DFT results

| formula | space group | functional | result |
|---|---|---|---|
| Na2PbSnCl6 | R3 | PET-MAD-S 1.6 (machine-learned potential) | elastic stiffness c44 6.58 GPa; Poisson's ratio (Voigt–Reuss–Hill average) 0.360; polycrystalline longitudinal sound velocity 2.618 km s⁻¹; isotropic aggregate VS 1.223 km s⁻¹; ΘD (elastic) 133.9 K |
| MgAl2SnO6 | P-3m1 | rVV10 | elastic stiffness c44 44.59 GPa; Poisson's ratio (Voigt–Reuss–Hill average) 0.231 |
| BaCaPtGa | R3m | PET-OMAD-S (machine-learned potential) | elastic stiffness c44 5.33 GPa; Poisson's ratio (Voigt–Reuss–Hill average) 0.375; polycrystalline longitudinal sound velocity 2.683 km s⁻¹; isotropic aggregate VS 1.200 km s⁻¹; ΘD (elastic) 127.2 K |
| Sc5Y3N8 | P4mm | PET-MAD-S 1.6 (machine-learned potential) | elastic stiffness c44 141.1 GPa; Poisson's ratio (Voigt–Reuss–Hill average) 0.167; polycrystalline longitudinal sound velocity 8.419 km s⁻¹; isotropic aggregate VS 5.325 km s⁻¹; ΘD (elastic) 748.0 K |
| In6P4AsSb | P3m1 | PET-OMAD-S (machine-learned potential) | elastic stiffness c44 22.62 GPa; Poisson's ratio (Voigt–Reuss–Hill average) 0.303; empirically estimated Vickers hardness 3.825 GPa; polycrystalline longitudinal sound velocity 4.185 km s⁻¹; isotropic aggregate VS 2.223 km s⁻¹; ΘD (elastic) 245.8 K |
| Rb2SiH6 | Fm-3m | AM05 | elastic stiffness c44 10.19 GPa; Poisson's ratio (Voigt–Reuss–Hill average) 0.245; polycrystalline longitudinal sound velocity 3.470 km s⁻¹; isotropic aggregate VS 2.018 km s⁻¹; ΘD (elastic) 270.8 K |
| Ta2NbRh | P4/mmm | PET-OMat-S (machine-learned potential) | elastic stiffness c44 54.12 GPa; Poisson's ratio (Voigt–Reuss–Hill average) 0.352; polycrystalline longitudinal sound velocity 4.670 km s⁻¹; isotropic aggregate VS 2.232 km s⁻¹; ΘD (elastic) 290.3 K |
| Y6MoO12 | R-3 | PET-MAD-S 1.6 (machine-learned potential) | elastic stiffness c44 77.28 GPa; Poisson's ratio (Voigt–Reuss–Hill average) 0.298; polycrystalline longitudinal sound velocity 6.707 km s⁻¹; isotropic aggregate VS 3.599 km s⁻¹; ΘD (elastic) 502.6 K |
| Sc3Se2SF3 | R32 | PET-MAD-S 1.6+D3(BJ) (machine-learned potential) | elastic stiffness c44 42.90 GPa; Poisson's ratio (Voigt–Reuss–Hill average) 0.319; polycrystalline longitudinal sound velocity 6.055 km s⁻¹; isotropic aggregate VS 3.120 km s⁻¹; ΘD (elastic) 420.6 K |
| Sr3Lu4O9 | R3 | MACE-MPA-0 (machine-learned potential) | elastic stiffness c44 43.34 GPa; highest Γ-point phonon frequency of the simulation cell 638.3 cm-1; Poisson's ratio (Voigt–Reuss–Hill average) 0.293; polycrystalline longitudinal sound velocity 5.110 km s⁻¹; isotropic aggregate VS 2.763 km s⁻¹; ΘD (elastic) 368.4 K |
| Ti3MoRu2 | P4/mmm | PET-OMat-S (machine-learned potential) | elastic stiffness c44 58.96 GPa; Poisson's ratio (Voigt–Reuss–Hill average) 0.334; polycrystalline longitudinal sound velocity 5.997 km s⁻¹; isotropic aggregate VS 2.995 km s⁻¹; ΘD (elastic) 405.5 K |
| Ba2Ag2SeTeCl2 | P4mm | PET-MAD-S 1.6+D3(BJ) (machine-learned potential) | elastic stiffness c44 21.94 GPa; Poisson's ratio (Voigt–Reuss–Hill average) 0.299; polycrystalline longitudinal sound velocity 3.260 km s⁻¹; isotropic aggregate VS 1.745 km s⁻¹; ΘD (elastic) 192.4 K |
| ordered Mg0.75Hg0.25S | P-43m | r²SCAN | elastic stiffness c44 29.09 GPa; Poisson's ratio (Voigt–Reuss–Hill average) 0.353; polycrystalline longitudinal sound velocity 4.917 km s⁻¹; isotropic aggregate VS 2.341 km s⁻¹; ΘD (elastic) 274.2 K |
| CoPtNiSi3 | R3m | PET-OMat-S (machine-learned potential) | elastic stiffness c44 46.97 GPa; Poisson's ratio (Voigt–Reuss–Hill average) 0.444; polycrystalline longitudinal sound velocity 4.652 km s⁻¹; isotropic aggregate VS 1.475 km s⁻¹; ΘD (elastic) 208.1 K |
| Ba2Co2Zn | R-3m | GGA-PBEsol | elastic stiffness c44 -3.42 GPa; highest spin moment of any atom 0.950 Bohr magnetons |
| IrCu | Pm-3m | LDA | elastic stiffness c44 161.9 GPa; Poisson's ratio (Voigt–Reuss–Hill average) 0.399 |
| ordered Cd0.2Zn0.8Se0.8Te0.2 | R3m | GGA-PBEsol | elastic stiffness c44 19.33 GPa; Poisson's ratio (Voigt–Reuss–Hill average) 0.324; polycrystalline longitudinal sound velocity 3.978 km s⁻¹; isotropic aggregate VS 2.030 km s⁻¹; ΘD (elastic) 233.2 K |
| potassium orthotungstate (K2WO4) | I-42m | MACE-MPA-0 (machine-learned potential) | elastic stiffness c44 2.99 GPa; Poisson's ratio (Voigt–Reuss–Hill average) 0.432; polycrystalline longitudinal sound velocity 2.907 km s⁻¹; isotropic aggregate VS 1.004 km s⁻¹; ΘD (elastic) 113.9 K |
| RbMgSbCl6 | P312 | PET-OMAD-S+D3(BJ) (machine-learned potential) | elastic stiffness c44 9.81 GPa; Poisson's ratio (Voigt–Reuss–Hill average) 0.354; polycrystalline longitudinal sound velocity 3.042 km s⁻¹; isotropic aggregate VS 1.445 km s⁻¹; ΘD (elastic) 157.3 K |
| TiAg2In4 | P4/mmm | PET-MAD-S 1.6 (machine-learned potential) | elastic stiffness c44 25.86 GPa; Poisson's ratio (Voigt–Reuss–Hill average) 0.349; polycrystalline longitudinal sound velocity 3.594 km s⁻¹; isotropic aggregate VS 1.730 km s⁻¹; ΘD (elastic) 209.1 K |
| MnAu5 | P-62m | PET-OMat-S (machine-learned potential) | elastic stiffness c44 22.83 GPa; Poisson's ratio (Voigt–Reuss–Hill average) 0.410; polycrystalline longitudinal sound velocity 3.104 km s⁻¹; isotropic aggregate VS 1.210 km s⁻¹; ΘD (elastic) 157.3 K |
| Ga5Al2P3Sb4 | R3m | GGA-PBEsol | elastic stiffness c44 31.41 GPa; Poisson's ratio (Voigt–Reuss–Hill average) 0.257; empirically estimated Vickers hardness 5.433 GPa; polycrystalline longitudinal sound velocity 4.848 km s⁻¹; isotropic aggregate VS 2.773 km s⁻¹; ΘD (elastic) 314.1 K |
| AuRhIn2 | P4/mmm | SevenNet-0 (machine-learned potential) | elastic stiffness c44 17.54 GPa; Poisson's ratio (Voigt–Reuss–Hill average) 0.453; polycrystalline longitudinal sound velocity 3.302 km s⁻¹; isotropic aggregate VS 0.964 km s⁻¹; ΘD (elastic) 123.4 K |
| ZrZnGa | F-43m | GGA-PBEsol | elastic stiffness c44 49.84 GPa; isotropically averaged Drude plasma energy 4.347 eV; product of resistivity and electron mean free path, averaged over directions 13.15 10⁻¹⁶ Ω m²; Poisson's ratio (Voigt–Reuss–Hill average) 0.306; polycrystalline longitudinal sound velocity 4.961 km s⁻¹; isotropic aggregate VS 2.621 km s⁻¹ |